Formula  Space group  System  Functional  Result
SrHfPdAs2  I-4m2, No. 119  at the lattice parameters of SrHfNiAs2  HISS  theoretical smallest valence-to-conduction band gap at the same k-point 0.537 eV
GaGe3C3N  Pm, No. 6  -  PET-OMat-S (machine-learned potential)  atomic volume 12.1 Å³/atom
AlBNP  Pmc21  +3% biaxial strain in the (001) plane, other dimensions held  r2SCAN meta-GGA  total energy per atom referenced to zero strain 24.40 meV atom⁻¹; ⟨σ∥⟩ (tension positive) 10.56 GPa
La2NiP2  I4/mmm  +1.5% biaxial strain in the (100) plane  HSE06 hybrid DFT  atomic volume 25.4 Å³/atom